Simulation summary

a switching path (energies and Berry phases in r²SCAN) predicts that Bi1 Ho1 O3 in R3c, #161 has an intrinsic coercive field of 18.7 MV/cm.
a switching path (energies and Berry phases in r²SCAN+rVV10) predicts that Ba3 Lu4 O9 in R3, #146 has an intrinsic coercive field of 13.8 MV/cm.